First-principles data

[r2SCAN's bands fitted to HSE06's (with spin-orbit coupling)] CdZnSeS [R3m]: band gap of the bands used, in HSE06 with spin-orbit coupling = 1.58 eV
[r2SCAN's bands fitted to HSE06's (with spin-orbit coupling)] Mg4ZnSe5 [R3m]: band gap of the bands used, in HSE06 with spin-orbit coupling = 2.89 eV